DFT results

We ran r2SCAN meta-GGA on rhombohedral Mg3Nb2O8 (R-3m, rhombohedral) (remark: without LO-TO splitting) and found that its ω_max(Γ) is 864 cm-1.
We ran r2SCAN meta-GGA on monoclinic Ta4GeSn3 (Cm, monoclinic) and found that its average volume per atom is 19.2 A^3/atom.
When orthorhombic Ta2NiIrPt2Zn2 (C222, orthorhombic) is calculated with CHGNet 0.3.0 (machine-learned potential) (remark: without LO-TO splitting), the ω_max(Γ) is 150 cm-1.
We ran DFT (PBEsol) on tetragonal Hf2TaIr (P4/mmm, tetragonal) (lattice parameters set to Hf2TaNi values) (remark: without LO-TO splitting) and found that its ω_max(Γ) is 189 cm-1.
We ran DFT-LDA on 1T-PtS2 (P-3m1, trigonal) (remark: doubtful: it relaxed to a cell whose proportions differ from the given one's by over 8%) and found that its minimum optical phonon frequency ω_min at the Γ point (imaginary modes negative) is 297.3 cm-1.
We ran rigid-ion Morse (force field) on cubic Mg4SnSiO8 (F-43m, cubic) and found that its K0 is 149 GPa.
When orthorhombic Ga5P3As2 (Imm2, orthorhombic) is calculated with r2SCAN meta-GGA (remark: without LO-TO splitting), the ω_max(Γ) is 383 cm-1.
We ran r2SCAN meta-GGA on monoclinic In2AlP2As (Cm, monoclinic) (at p = 1.5 GPa) and found that its minimum optical phonon frequency ω_min at the Γ point (imaginary modes negative) is 44.91 cm-1.
We ran PET-MAD-S 1.6 (machine-learned potential) on rhombohedral MgSrNF (R3m, rhombohedral) and found that its average volume per atom is 18.5 A^3/atom.
When orthorhombic MoCoPt2 (Cmcm, orthorhombic) is calculated with SevenNet-0 (machine-learned potential), the average volume per atom is 14.5 A^3/atom.
When InAl3AsSb3 (Amm2) is calculated with DFT (PBEsol), the me* is 0.06 m_e.
We ran DFT (PBEsol) on hexagonal Mg3Sc3Rh2 (P-62m, hexagonal) and found that its elastic tensor component C33 is 128.0 GPa, its elastic tensor component C44 is 31.15 GPa, its Poisson's ratio νH in the Hill approximation is 0.339, its longitudinal wave velocity of the polycrystalline aggregate is 5.254 km/s, its polycrystalline transverse sound velocity is 2.592 km/s and its Debye characteristic temperature from elastic data is 322.9 K.